Calculated properties

Compound & Symmetry & Case & Functional & Remark & Result \\
\hline
YAgTe2O8 & I-4 & V substituting for Te (site 1 of 2), 1 in 8 & DFT-r2SCAN & - & unit-cell parameter a 5.230 angstrom; cell parameter along the c axis 11.34 angstrom; average of the 4 shortest interatomic distances from the doping site 1.740 angstrom; atomic volume change ΔΩ/Ω$_0$ -1.839 % \\
orthorhombic Au$_4$Sn$_3$Sb & Pmm2 & - & MS0 & - & formation energy -0.2 eV atom⁻¹ \\
monoclinic Ir$_2$Co & C2/m & (1 0 0) facet, 14.0 Å film & DFT-r2SCAN & - & work function 5.0 eV \\
orthorhombic YB$_2$C & Pbam & - & PET-OMat-S (machine-learned potential) & - & formation energy -0.6 eV atom⁻¹ \\
tetragonal SrCa$_6$Mg$_2$ & P4/mmm & neutral missing strontium atom (VSr), 36-atom cell, from the pure elements & DFT-HSE06 & doubtful: it includes the strain energy of another functional's geometry & E$_f$ 2.1 eV \\
tetragonal Ti$_2$IrRh$_9$ & P4/mmm & neutral missing rhodium atom (VRh) (site 4 of 4), 48-atom cell & DFT-r2SCAN & - & density of states within about 0.4 eV of the Fermi energy 0.890 states/eV per atom \\
triclinic Pd$_8$Al$_7$Ir & P1 & far pair & SCAN+rVV10 & doubtful: the average over energy may be far from the value at the Fermi level itself, and can even change the other way & density of states within about 0.4 eV of the Fermi energy 0.384 states/eV per atom \\
rhombohedral MgCo$_2$BiO$_6$ & R3 & neutral missing bismuth atom (VBi), 40-atom cell & DFT-HSE06 & - & density of states within about 0.4 eV of the Fermi energy 0.099 states/eV per atom; DOS spin polarization near E$_F$ -83.62 %; net spin magnetisation per cell 1.002 μ_B; highest spin moment of any atom 0.261 μ_B \\
tetragonal LiMgWPd$_9$ & I4/mmm & - & AM05 & - & theoretical bandgap 0.0 eV \\
tetragonal Cs$_2$MgI$_4$ & I4/mmm & (1 0 0) facet, 11.6 Å film & DFT-PBEsol & - & surface energy 0.1 J/m2 \\
rhombohedral Y$_2$Sc$_4$InN$_7$ & R$\bar{3}$m & cadmium substituting for scandium (CdSc) (site 2 of 2), 1 in 12 & DFT-HSE06 & doubtful & net spin magnetisation per cell 0.500 μ_B; highest spin moment of any atom 0.042 μ_B \\
orthorhombic VOBr$_2$ & Immm & - & r2SCAN+D3(BJ) & - & magnetic moment 0.2 μB per atom \\
wurtzite CdTe & - & neutral tellurium-on-cadmium antisite defect (TeCd), 36-atom cell, Te-rich & DFT-PBEsol & - & E$_f$ 1.5 eV \\
trigonal InCdGaF$_6$ & P312 & - & DFT-HSE06 & - & theoretical largest E$_g$ near the Fermi energy 3.694 eV; theoretical energy separation between the highest filled and lowest empty states 3.694 eV \\
AlB2-type TiB2 & P6/mmm & La substituting for Ti, 1 in 8 & AM05 & - & density of states within about 0.4 eV of the Fermi energy 0.174 states/eV per atom \\
rhombohedral Pd$_3$Zn$_2$Al$_2$ & R$\bar{3}$m & - & r2SCAN-L & doubtful: it includes the strain energy of another functional's geometry & formation energy -0.6 eV atom⁻¹ \\
PdNiGe & P4/nmm & Ag substituting for Ge, 1 in 8 & DFT-PBEsol & - & ΔE$_{sub}$ 2.2 eV \\
hexagonal La$_2$RhPtP$_2$ & P$\bar{6}$m2 & - & r2SCAN+D3(BJ) & - & formation energy -1.5 eV atom⁻¹ \\
monoclinic Sc$_2$V$_3$O$_8$ & C2/m & (1 0 0) facet, 5.0 Å film & DFT-PBEsol & - & density of states within about 0.2 eV of the Fermi energy 0.562 states/eV per atom; DOS spin polarization near E$_F$ 92.39 %; highest spin moment of any atom 1.224 μ_B \\
trigonal Hf$_3$AlCN & P$\bar{3}$m1 & neutral missing hafnium atom (VHf) (next to 6 C), 48-atom cell & DFT-HSE06 & - & density of states within about 0.4 eV of the Fermi energy 0.285 states/eV per atom \\
BaSi4O9 & P-6c2 & Cd substituting for Si (6-fold site), 1 in 8 & DFT-r2SCAN & - & ΔE$_{sub}$ 9.4 eV \\
BaSr3Zr4O12 & Pm & neutral Sr vacancy (site 1 of 3), 40-atom cell, from the pure elements & GAM & doubtful: it includes the strain energy of another functional's geometry & E$_f$ 7.5 eV \\
tetragonal ScSbSe & P4/nmm & - & DFT (LDA) & doubtful: it includes the strain energy of another functional's geometry & formation energy -1.2 eV atom⁻¹ \\
monoclinic Ba$_5$BiSbO$_2$ & Cm & - & DFT-HSE06 & - & formation energy -1.8 eV atom⁻¹ \\
monoclinic CdAl$_4$SbAs$_2$PSe & Pm & - & r2SCAN+D3(BJ) & doubtful: it includes the strain energy of another functional's geometry & mixing energy relative to CdAl$_4$SbAs$_3$Se and CdAl$_4$SbP$_3$Se in the Pm structure -0.608 meV/atom \\
SrRhZn & - & (100)-oriented slab, about 9 Å thick (on the ordered crystal's own axes) & rVV10 & - & work function 3.4 eV \\
MoVC$_2$ & - & (10$\bar{1}$0)-oriented slab, about 10 Å thick & DFT-r2SCAN & - & density of states within about 0.2 eV of the Fermi energy 0.572 states/eV per atom \\
cubic K$_2$PdH$_6$ & Fm$\bar{3}$m & - & WC & - & cell volume per atom 15 Å^3/atom \\
monoclinic Ca$_2$LaYGa$_4$Ge$_4$ & C2/m & - & r2SCAN+SOC & doubtful: it includes the strain energy of another functional's geometry & formation energy -0.7 eV atom⁻¹ \\
Ca$_5$PdAu$_4$ & - & (110)-oriented slab, about 8 Å thick, with Cu for the outermost Au & optPBE-vdW & - & work function 3.0 eV \\
Cd2Hg2SSe3 & P3m1 & - & Stillinger-Weber (force field) & - & lowest zone-center optical phonon frequency (negative if imaginary) 37.27 cm^-1 \\
ScBi$_2$SbSe$_6$ & - & two-dimensional (2D) nanosheet & HISS & doubtful & EA 4.8 eV \\